{"formula": "B-Nb2O5", "sg": "C2/c", "case": "Zn on Nb's site, with the pure elements as reservoirs", "xc": "HSE", "remark": "a hybrid suits this metal reservoir poorly; not checked against measurements", "defect formation energy E^f for a mid-gap Fermi level [eV]": 8.00, "most stable charge state with the Fermi level at midgap [e]": -3, "ΔEf(q = +3) with the Fermi energy at the VBM [eV]": 6.35, "ΔEf(q = +2) with the Fermi energy at the VBM [eV]": 6.71, "ΔEf(q = +1) with the Fermi energy at the VBM [eV]": 7.76, "ΔEf(q = 0) with the Fermi energy at the VBM [eV]": 9.19}
{"formula": "HCOOH* → CHOH* + O* on Mo(110) precovered with 1.7 (CH3)3CN/nm²", "case": "cell cross-section 1.75 nm^2", "xc": "rev-vdW-DF2", "remark": "this method missed its lab check on clean surfaces' barriers; the clean surface's cell may differ in width", "ΔΔE_TS (covered − clean, each vs. gas phase) [eV]": -0.01}
{"formula": "dissociation of adsorbed CH3O into adsorbed CH3 and O on the Co/Si-terminated CoSi2(110) surface", "xc": "harmonic transition-state theory on rev-vdW-DF2", "remark": "this method missed its lab check on barriers", "log10 of the forward rate constant in s⁻¹ at 200 °C": 1.4, "log10 of the forward rate constant in s⁻¹ at 300 °C": 3.6, "log10 of the forward rate constant in s⁻¹ at 400 °C": 5.3, "base-10 logarithm of the per-site reverse rate constant in s⁻¹ at 300 °C and unit coverages": -4.7}
{"formula": "amorphous Ga-Zn mixed oxide with a molar Ga-to-Zn ratio of 2:1", "case": "O atom (bonded to 3 Ga; 2.82 Å from the defect) at an O vacancy holding one H (charge +1; as H on metal; the missing O was bonded to 2 Ga and 1 Zn; nearest metals Ga at 1.7 Å, Zn at 2.0 Å, Ga at 2.5 Å, Zn at 2.9 Å and Ga at 3.1 Å)", "xc": "HSE06 on r2SCAN geometries", "remark": "such values missed their lab check; a learned potential made the glass; includes a lasting rearrangement of the glass", "nuclear quadrupole coupling constant C_Q of ¹⁷O [MHz]": 5.43}
{"formula": "TiSi2(001) (Strukturbericht C54, clean surface)", "case": "surface Ti atom (bonded to 8 Si, and to N of the adsorbate; 0.1 Å above the adsorbate-free surface's top heavy atom; one of 2 alike) beside intact adsorbed HfCp(NMe2)3, adsorbed at a surface density of 0.64 × 10¹⁴ per cm²", "xc": "PBEsol ΔSCF on r2SCAN+rVV10 geometries", "remark": "its lab check passed, but had no case like this; the thin slab distorts; the surface is metastable, as it has a lower form; partly dissociated, with a bond stretched by over 18%; at best metastable, as a reacted form is lower", "Ti 2p3/2 BE shift from the substrate signal [eV]": 0.68}
{"formula": "boron nitride", "sg": "F-43m", "case": "missing boron atom, net spin moment: 2 μB for charge -1, 1 μB for charge -2", "xc": "HISS", "offset ΔQ of the potential energy curve minima for charge states -1 and -2 [amu^½ Å]": 0.89, "peak atomic displacement for the -1/-2 charge-state pair [angstrom]": 0.08}
{"formula": "hydroxylated monoclinic HfO2(-111), with 2.3 terminal OH and 2.3 bridging OH per nm²", "case": "band of the O-H stretch of hydrogen-bonded OH bonded to two Hf (the higher in wavenumber of 2 such; one mode per cell) at the reacting site before the step O-H* + O-MoO2Cl* → (O)2MoO2* + HCl (earlier: MoO2Cl2 binds at O-H and loses Cl as HCl), 1.3 nm² cell", "xc": "r2SCAN+rVV10", "remark": "such values missed their lab check in r2SCAN+rVV10; other bonds also changed, which the equation doesn't show", "harmonic frequency [cm⁻¹]": 3670, "harmonic frequency with H replaced by D [cm⁻¹]": 2671}
{"formula": "OH/H-terminated Si(100)-(2×1) (one of each per dimer, all OH on the same side of the dimer row)", "case": "band of the Mo-Cl stretch of Cl bonded to Mo (mixed with the skeletal bend at Mo bonded to Cl and three O; one mode per cell) at the reacting site before the step O-H* + O-MoO2Cl* → (O)2MoO2* + HCl (earlier: MoO2Cl2 binds at O-H and loses Cl as HCl), supercell cross-section 1.2 nm²", "xc": "rev-vdW-DF2", "harmonic frequency [cm⁻¹]": 437}